Task: estimate the r²SCAN result for a neutral V_In center in Hf4InGeN2 (P-6m2) (vs. pure elements, 32 atoms/cell).
Answer: energy of formation 2.42 eV

Task: estimate the PBEsol result for a neutral Mg vacancy in Mg2HfGa5 (P-1) (32-atom cell, from the pure elements) (remark: doubtful).
Answer: energy of formation -0.15 eV